Calculated properties

NbW3Pt2Al6 in R3m was studied in DFT-r2SCAN, where its bulk modulus equals 204 GPa.